First-principles data

Crystal & Space group & System & Method & Result \\
\hline
SnGe₃Te₄ & Cm, #8 & -0.5% biaxial strain in the (001) plane & PET-OMat-S (machine-learned potential) & volume 29.5 Å³ per atom \\
MoTaSe₄ & P6̄m2, #187 & +0.8% uniaxial strain along [11-20] & rev-vdW-DF2 & DOS within ~0.2 eV of EF 0.437 states/eV per atom \\